DFT results

Compound; Symmetry; System; Theory; Remark; Surface energy γ [J/m^2]
PdAuIn2; P4/mmm, tetragonal; (110) facet, 7.0 Å film; PET-OMAD-S (machine-learned potential); -; 0.6
Ti3TaW4; Cmm2, orthorhombic; (100) facet, 7.9 Å film; r2SCAN; -; 2.9
Mn3Si4; I4/mmm; (001) surface, 9.2 Å film; MACE-MPA-0 (machine-learned potential); -; 1.7
InAlNSb; P3m1, trigonal; (11-20) facet, 3.9 Å film; PBEsol; -; 0.2
La6Co2Pd; P-31m, trigonal; (11-20) facet, 3.5 Å film; HSE06; doubtful: it includes the strain energy of another functional's geometry; 0.8
Ce2Pd2Cd; P4/mbm; (100) surface, 3.8 Å film; SevenNet-0 (machine-learned potential); -; 0.9
Mg2Cd3SeTe4; R3m; (11-20) surface, 6.8 Å film; MACE-MPA-0 (machine-learned potential); -; 0.2
dilithium peroxide; Pnma, orthorhombic; (001) facet, 6.2 Å film; PBEsol; -; 0.9
Th2N2Se; P-3m1; (11-20) surface, 6.0 Å film; mBEEF; doubtful: it includes the strain energy of another functional's geometry; 1.1
Zr4CN3; P-3m1, trigonal; (11-20) facet, 8.0 Å film; LDA; doubtful: it includes the strain energy of another functional's geometry; 3.0
VMoAs4; Cm, monoclinic; (010) facet, 8.2 Å film; HSE12s; doubtful: it includes the strain energy of another functional's geometry; 1.6
SrCu; R-3m, rhombohedral; (11-20) facet, 4.3 Å film; r2SCAN; -; 0.7